First-principles data

* bare Ir(111) surface, band of the Ir-H stretch of IrH bonded to 9 Ir and Si (one mode per cell) at the reacting site after the step SiH2Cl* → SiH2* + Cl* (earlier: SiH2Cl2 dissociates at its bond to Cl), slab model with a cell area of 1.0 nm²: r2SCAN+rVV10 (remark: such values missed their lab check in r2SCAN+rVV10; one H had left the Si atom beforehand, which the equation doesn't show; the product may have lower forms) ω_harm 2156 cm⁻¹, fundamental frequency in the Morse oscillator model 2075 cm⁻¹, harmonic wavenumber after deuteration (H → D) 1528 cm⁻¹
* Ia-3 In2O3 with 9.5×10²⁰ Mn atoms/cm³ occupying 3.12% of the In positions, dopants: neutral and periodic, site neighbors: 6 O, lattice: undoped r2SCAN, site symmetry: 2, SOC: off: LAK on r2SCAN geometries (remark: not checked against measurements; another form is close in energy, and other methods may prefer it) mean position of the majority-spin Mn d resonance in the conduction band with respect to the valence band top 2.71 eV, lower edge of the majority-spin Mn d band in the conduction band relative to the VBM 2.69 eV, upper edge of the majority-spin Mn d band in the conduction band, above the VBM 2.73 eV, occupation of the majority-spin Mn d level in the conduction band 0.0 %, localization on Mn of the majority-spin Mn d level in the CB 61 %
* Ga-vacancy defect near the interface of a pseudomorphically strained Al0.25Ga0.75N epilayer on GaN(0001), Ga-polar (0001) GaN/Al0.25Ga0.75N interface 1, 1.6 Å into the Al0.25Ga0.75N, site with 4 N bonds: r²SCAN (remark: one site in one model; a broken-symmetry spin state; the same calculation in HSE06 missed its lab check) U_eff = E(q+1) + E(q−1) − 2E(q) at q = 0 0.91 eV
* Ru(0001) with 1.0 I/nm² on the terrace, etch step *RuI + *I → RuI2(g) (the Ru is an adatom, and takes I from the terrace), in-plane supercell area: 1.01 nm2: r2SCAN+rVV10 (remark: not checked against measurements) reverse activation energy from the adsorbed products 0.03 eV